{"formula": "first transition state for cleavage of the Si-N bond in the silicon nitride cluster model Si(NH2)3-NHSi(NH2)3 by aqueous HF2⁻", "case": "3 further explicit waters, etchant at 1 mol/L, associative path; at this point: Si-F forms", "xc": "B3LYP-D4/C-PCM", "r(Si–N_leaving) [Å]": 1.757, "unsigned wavenumber of the imaginary mode [cm^-1]": 135, "d(Si–F) of the forming bond [Å]": 2.352, "bond angle between the attacking and departing groups [°]": 173}
{"formula": "model of the native oxide film on cobalt, wurtzite CoO(0001) with bridging OH at a surface density of 5.7 nm⁻²", "case": "reaction [C5H7O2]* + MoCl5 → Cl* + [C5H7O2]MoCl4* at a full inhibitor layer of acetylacetone (enol) (bound by Hacac + OH* → C5H7O2* + H2O; 2.8 per nm²), 1.40 nm² cell", "xc": "optB88-vdW//r2SCAN+rVV10", "remark": "not checked against measurements; from a constrained structure, not a true saddle; its electronic state is in doubt; this method nearly closes the oxide's gap", "TS energy relative to separated reactants [eV]": -0.69, "activation barrier relative to the adsorbed state [eV]": 2.61}
{"formula": "reaction Ti(N(CH3)2)2Cl2* + SiCl3* → Ti(N(CH3)2)2Cl* + SiCl4* on Si-terminated C54-TiSi2(111)", "xc": "optB88-vdW//rev-vdW-DF2", "remark": "the same calculation in rev-vdW-DF2 missed its lab check; further bonds break past the saddle", "energy barrier measured from the isolated adsorbed reactants [eV]": 1.60}
{"formula": "bimolecular gas-phase exchange BBr3 + BH3 → BHBr2 + BH2Br", "xc": "r2SCAN-D4//ωB97X-D3(BJ)", "remark": "not checked against measurements", "singlet TS enthalpy at 298 K with respect to the isolated reactants (step 1 of 2) [kJ mol⁻¹]": -17.2}
{"formula": "2 ML of pseudomorphic Mo on Ta(110)", "xc": "RPBE", "remark": "the added element's arrangement is assumed", "work function φ [eV]": 4.22}
{"formula": "fluorinated (-111) facet of m-ZrO2 carrying 18.0 F per square nanometre", "case": "reaction Zr* + F* + SiH4(g) → ZrH* + SiH3F(g) at a top Zr atom (originally bonded to already come out onto the surface, 6.4 Å from its site, and has 6 F), in a rebuilt form of the surface, 1.33 nm² cell", "xc": "RPBE//r2SCAN+rVV10", "remark": "not checked against measurements; includes a rearrangement of the surface; the surface has many rebuilt forms, and lower ones may exist; the surface is metastable, as it has a lower form", "reaction energy of the ligand's uptake [eV]": 2.53}
{"formula": "the reaction CH3I* → CH3* + I* on N/Ti-terminated TiN(100)", "xc": "harmonic transition-state theory on r2SCAN+rVV10//rev-vdW-DF2", "remark": "the same calculation in rev-vdW-DF2 missed its lab check on barriers", "log10(kf/s⁻¹) at 200 °C": 12.6, "log10(kf/s⁻¹) at 300 °C": 12.6, "log10(kf/s⁻¹) at 400 °C": 12.6, "log10 of the site-normalized backward rate constant in s⁻¹ at unit coverages, 300 °C": -3.3, "log10 of the reaction probability per gas-surface collision at 300 °C": 0.0}
{"formula": "hydrolytic cleavage of the Si–F bond in Si(OH)F2-F in liquid water", "case": "3 further explicit waters, in pure water, associative path", "xc": "LC-ωPBE-D3(BJ)/SMD//B3LYP-D4", "remark": "this method missed its lab check; the change with temperature is unreliable", "log10(k_Eyring/s⁻¹) per bond at 80 °C in pure water": 6.8, "log10(k_Eyring/s⁻¹) per bond at 160 °C in pure water": 6.5}
{"formula": "AlH(acetylacetonate) adsorbed on Al/Rh-terminated RhAl(110)", "case": "acac: acetylacetonate", "xc": "rev-vdW-DF2", "remark": "this method missed its lab check", "formation energy referenced to solid Al and gas-phase CH4, H2O and H2 [eV]": 1.49}
{"formula": "germanium-I", "case": "point defect Rh_{Ge}, charge -1, no free-carrier scattering, 1e20 defects/cm³", "xc": "r2SCAN + T-matrix and Boltzmann transport", "remark": "this method missed its lab check on dopants that give free carriers; rough, as its electronic state depends on the k-points", "average phonon-defect relaxation rate 1/τ at 0.5 THz, mass mismatch only [ns⁻¹]": 0.0019, "average phonon-defect relaxation rate 1/τ at 1 THz, mass mismatch only [ns⁻¹]": 0.037, "average phonon-defect relaxation rate 1/τ at 1.5 THz, mass mismatch only [ns⁻¹]": 0.30, "average phonon-defect relaxation rate 1/τ at 2 THz, mass mismatch only [ns⁻¹]": 3.0, "average phonon-defect relaxation rate 1/τ at 3 THz, mass mismatch only [ns⁻¹]": 4.2, "average phonon-defect relaxation rate 1/τ at 4 THz, mass mismatch only [ns⁻¹]": 1.5}
{"formula": "asymmetric Σ3 [1-10] tilt boundary with (110) and (114) boundary planes in RuAl with the CsCl structure", "xc": "PBEsol", "remark": "not checked against measurements", "grain boundary formation energy [J/m²]": 1.493}
{"formula": "bimolecular gas-phase exchange NbCl5 + Si2H6 → NbHCl4 + SiH3SiH2Cl", "xc": "r2SCAN-D4//ωB97X-D3(BJ)", "remark": "not checked against measurements", "enthalpy of activation at 298 K (singlet pathway, from separated reactants) [kJ mol⁻¹]": 70.9}
{"formula": "H interstitial in a metal–insulator–metal stack of amorphous SiO2 with Pt(111) electrodes", "case": "1.7 Å from the electrode's outer plane at interface 1, 9.9×10¹³ per cm²", "xc": "r2SCAN", "remark": "one site in one model; not checked against measurements", "E_f at the electrode's EF (H2 molecule reference) [eV]": -0.59}
{"formula": "dissociation of adsorbed CH3C(CH2)OH into adsorbed CH2C(CH2)OH and H on Ni(111)", "xc": "RPBE//rev-vdW-DF2", "remark": "not checked against measurements", "ΔrE for separately adsorbed species [eV]": 0.09}
{"formula": "first intermediate in the aqueous cleavage of the Si-Si bond of SiH(NH2)2-SiH3 (a cluster model of silicon-rich nitride) by HF2⁻", "case": "3 further explicit waters, etchant at 1 mol/L, associative path; at this point: adduct", "xc": "ωB97M-V/SMD//B3LYP-D4", "Wiberg bond index of the Si–Si bond to the leaving group": 0.91, "charge of the central Si in Knizia's intrinsic atomic orbital scheme [e]": 1.19, "charge of the departing Si atom in the intrinsic atomic orbital basis [e]": 0.29, "Si-F Wiberg bond order (new bond)": 0.45}
{"formula": "CaNi2Si", "sg": "P63/mmc", "case": "(0001) top surface, current in that plane and perpendicular to [11-20], single crystal with fully diffuse surfaces", "xc": "r2SCAN + a Boltzmann size-effect model", "remark": "not checked against measurements; its bulk resistivity comes from a calculation that missed its lab check", "square-wire resistivity at 295 K and 5 nm linewidth [μΩ cm]": 18.3, "square-wire resistivity at 295 K and 10 nm linewidth [μΩ cm]": 13.6, "square-wire resistivity at 295 K and 20 nm linewidth [μΩ cm]": 11.0}
{"formula": "e + ReF5 → F + ReF4+ + 2e (dissociative ionization, gas phase)", "xc": "CCSD(T)//ωB97X-D3(BJ)", "remark": "not checked against measurements", "minimum energy thermochemically required for the reaction at 0 K [eV]": 13.88}
{"formula": "N dangling bond (backed by two Ga and one Al) with added H near the interface of SiO2 on the polar faces of Al0.25Ga0.75N", "case": "1.1 Å into the Al0.25Ga0.75N from interface 2, the N face, (000-1), of Al0.25Ga0.75N against SiO2", "xc": "HISS", "remark": "one site in one model; shallow levels aren't counted; a lower structure may be missing", "stable charge state q for EF anywhere in the Al0.25Ga0.75N band gap [e]": 0.00}
{"formula": "gas-phase dissociative ionization e⁻ + TaCl3(NEtMe) → TaCl2(NEtMe)⁺ + Cl + 2 e⁻", "xc": "B2GP-PLYP-D3(BJ)//ωB97X-D3(BJ)", "remark": "not checked against measurements", "minimum energy thermochemically required for the reaction at 0 K [eV]": 11.02}
{"formula": "hexagonal La2O3", "sg": "P-3m1", "case": "vacancy of O next to interstitial H, charge -2, spin 3/2, on the O site with 4 La at a mean 2.39 Å, about C3v symmetry, nucleus: La with 7 O at 2.35 to 2.86 Å and 1 H at 2.44 Å, 6.07 Å from the atom with the most spin", "xc": "PBEsol on HSE06 geometries", "remark": "hardly checked against measurements for such a metal; the ground state is unsure; the orbital term is left out, and may be large; the isotropic part lacks core polarization", "¹³⁹La isotropic hyperfine coupling constant [MHz]": 11.5, "¹³⁹La dipolar hyperfine term A_dip (A∥ = A_iso + 2A_dip) [MHz]": 1.89}
{"formula": "the gas-phase protolysis Al(CH3)2Cl + HCOOH → Al(HCOO)(CH3)2 + HCl", "xc": "ωB97X-D3(BJ)", "molar activation entropy from infinitely separated reactants along the singlet reaction path at 1 bar and 298 K [J/(mol K)]": -164.5, "ZPVE term in the enthalpy barrier for the singlet channel with respect to infinitely separated reactants [kJ mol⁻¹]": -5.1}
{"formula": "gas-phase dissociative ionization e⁻ + GaMe2(NH2) → GaMe(NH2) + CH3⁺ + 2 e⁻", "xc": "ωB97M-V//ωB97X-D3(BJ)", "remark": "not checked against measurements", "minimum energy thermochemically required for the reaction at 0 K [eV]": 13.03}
{"formula": "amorphous oxide of Ga and Zn in the atomic ratio 1:2", "case": "Zn atom (bonded to 4 O; 3.51 Å from the defect) at an O vacancy (charge +2; the missing O was bonded to 2 Ga and 2 Zn; nearest metals Ga at 2.1 Å, Zn at 2.4 Å, Zn at 2.8 Å, Ga at 3.0 Å and Zn at 3.4 Å)", "xc": "HSE06 on r2SCAN geometries", "remark": "such values missed their lab check; a learned potential made the glass; includes a lasting rearrangement of the glass", "⁶⁷Zn C_Q [MHz]": 20.9}
{"formula": "near-interface Al dangling bond back-bonded to three N for Si3N4 on polar Al0.25Ga0.75N faces", "case": "0.7 Å into the Al0.25Ga0.75N from interface 1, the metal face, (0001), of Al0.25Ga0.75N against Si3N4, total charge +1, reaction: Al-H + H on an anion → bare Al + H2", "xc": "HSE06 + transition-state theory with a kT/h prefactor", "remark": "one path at one site in one model; not checked against measurements", "log10(kf/s⁻¹) with zero-point energy correction at 125 °C": 0.6, "log10(kf/s⁻¹) with zero-point energy correction at 400 °C": 5.9, "log10 of the ZPE-corrected reverse rate constant in s⁻¹ at 125 °C": 10.9, "log10 of the ZPE-corrected reverse rate constant in s⁻¹ at 400 °C": 11.9}
{"formula": "hydroxylated bixbyite In2O3(111), with 3.4 bridging OH per nm²", "case": "Hf atom (in Cl3Hf; bonded to 3 Cl, and to 2 O of the surface) of the adsorbed product of the step O-H* + HfCl4 → O-HfCl3* + HCl, coverage 0.56 per nm²", "xc": "PBEsol ΔSCF on r2SCAN+rVV10 geometries", "remark": "not checked against measurements; the product may have lower forms; less sure for a transition metal in a compound", "shift in Hf 4f7/2 core ionisation energy relative to hafnium attached to 4 Cl in HfCl4 gas [eV]": -3.05}
{"formula": "ordered Hf0.5Zr0.5O2", "sg": "Pc", "case": "point defect Cu_{Hf}, polar orthorhombic phase, Hf and Zr in alternate (001) planes, charge -3", "xc": "r2SCAN", "remark": "such values missed their lab check", "initial-state O 1s core-level binding-energy shift relative to the perfect crystal (single atom 1.9 Å from the defect center, lower value of the 2 inequivalent sites at that distance) [eV]": -0.57, "initial-state O 1s core-level shift (CLS, binding-energy scale) from pristine bulk for one atom in the shell 1.9 Å from the defect center, higher in value of the shell's 2 site classes [eV]": -0.31, "O 1s EB(defective) − EB(pristine) in the initial-state picture for an atom 2.1 Å from the defect centre [eV]": -0.60, "O 1s EB(defective) − EB(pristine) in the initial-state picture for an atom 2.5 Å from the defect centre [eV]": -0.94, "O 1s EB(defective) − EB(pristine) in the initial-state picture for an atom 2.7 Å from the defect centre [eV]": -0.91, "O 1s EB(defective) − EB(pristine) in the initial-state picture for an atom 2.9 Å from the defect centre [eV]": -0.37}
{"formula": "transition state of the gas-phase protolysis Ru(EtCp)(dmpd) + HI → Ru(EtCp)I + Hdmpd", "case": "singlet path, step 2 of 2; Hdmpd: 2,4-dimethyl-1,3-pentadiene, dmpd: 2,4-dimethylpentadienyl", "xc": "ωB97X-D3(BJ)", "d(Ru–C) for the bond broken by the reaction [Å]": 2.17, "Ru–C Mayer BO (bond cleaved in the reaction)": 2.33, "d(H–I) for the bond broken by the reaction [Å]": 2.63, "H–I Mayer BO (bond cleaved in the reaction)": 0.13, "Ru–I separation for the bond created by the reaction [Å]": 3.61, "Mayer bond order of the Ru–I bond formed in the reaction": 0.24}
{"formula": "CaF2", "sg": "Fm-3m", "case": "interstitial H next to interstitial H, charge 0", "xc": "r2SCAN", "remark": "such values missed their lab check, which had only other elements", "mean F 1s BE shift vs. defect-free bulk in the initial-state approximation (6 atoms 2.4 Å from the defect centre, lower-valued of 2 groups at this distance) [eV]": -0.02, "F 1s BE(defective) − BE(pristine), initial state only, 2-atom mean for the higher-valued of 2 kinds of site at 2.4 Å from the defect centre [eV]": 0.07, "Ca 2p core-electron binding energy shift ΔCEBE referenced to defect-free bulk (initial-state model, mean of 6 atoms at a distance of 2.7 Å from the defect centre) [eV]": 0.13}
{"formula": "bare Cu(111) slab", "case": "full inhibitor layer of 1,3-dimethylimidazol-2-ylidene (bound by IMe → C5H7N2* + ½ H2), 1.48 nm² cell, 3.4 molecules per nm²", "xc": "r2SCAN+rVV10", "average carbon–copper distance for the bonds that attach the adsorbate to the surface [Å]": 1.99, "mean qB of the largest adsorbed fragment of each molecule [e]": -0.36, "change in the surface-normal dipole moment per cell compared with the uninhibited surface, positive if its positive end is on the vacuum side [e Å]": 2.59}
{"formula": "SiO2(101) (α-cristobalite, 4.9 single silanols/nm²)", "case": "band of the O-H stretch of weakly hydrogen-bonded OH bonded to Hf and Si (one mode per cell) at the reacting site after the step O-HfCl3* + H2S → O-HfCl2(SH)* + HCl (earlier: HfCl4 binds at O-H and loses Cl as HCl), 1.6 nm² cell", "xc": "rev-vdW-DF2", "remark": "the product may have lower forms", "average length of the bonds undergoing the stretching vibration [Å]": 0.987}
{"formula": "the aqueous cleavage of the Si-Si bond of Si(SiH3)F2-SiH3 (a cluster model of silicon) by F⁻", "case": "3 further explicit waters, etchant at 1 mol/L, associative path", "xc": "ωB97M-V/SMD//B3LYP-D4", "remark": "this method missed its lab check; no saddle was found, so a constrained structure stands in for it", "electronic energy ΔE of the first TS (formation of the silicon-fluorine bond) with the isolated reactants as zero [kJ mol⁻¹]": -33.0, "electronic energy of the second transition state (Si–Si bond breaking) with respect to the isolated reactants [kJ mol⁻¹]": -16.6}
{"formula": "CF⁺ + CF2C + 2e⁻ fragmentation channel of gas-phase C3F3 under electron impact", "case": "parent molecule: trifluoropropargyl radical", "xc": "ωB97M-V//ωB97X-D3(BJ)", "remark": "not checked against measurements", "minimum energy thermochemically required for the reaction at 0 K [eV]": 14.28}